r²SCAN gives Ca2CrInO5 [Ima2] a largest local spin magnetic moment μ_spin of 2.800 μB.
HSE06@PBE gives PbFCl-type ClFSr a calculated lowest direct bandgap of 7.329 eV.
LDA+SOC predicts that Al3As2Ga3N4 [P3m1] has a density of electronic states g(E) within roughly 0.4 eV on either side of the Fermi level of 0.147 states/eV per atom.
GGA-PBE gives hexagonal K3Sb (under 2 GPa pressure) (remark: doubtful) a hole effective mass (harmonic mean over directions) of 1.450 mₑ.
rigid-ion Morse (force field) predicts that O4TiZr [Cmmm] (uniaxial [001] strain of +3%) has a mean atomic volume of 12 Å3/atom.
optB88-vdW gives O6PbSnTiZr [Imm2] a hole effective mass (harmonic mean over directions) of 0.604 mₑ.
LAK predicts that Ni2PdPt [Cm] (AFM, alternating (100) planes) has a net magnetization of 0.0 μ_B/atom.
vdW-DF-cx gives LaNbO3 [Pm-3m] a polycrystalline Poisson's ratio ν (Hill average) of 0.419.
GGA-PBEsol gives YScSi2O7 [C2/c] (C2 order with 33% unlike pairs) an electron band mass of 2.47 mₑ.
LDA predicts that BaSrTi2O6 [Fm-3m] (at 20 GPa) (remark: doubtful) has a hole effective mass (harmonic mean over directions) of 1.035 mₑ.
r²SCAN predicts that C4Si3Ta [Cm] (lattice fixed to that of GeSi3C4) has a mean nearest-neighbor separation of 1.796 Å and a mean Ta-site bond distance (CN = 2) of 2.545 Å.
GGA-PBE gives Co4MoW [F-43m] a calculated E_gap of 0.0 eV.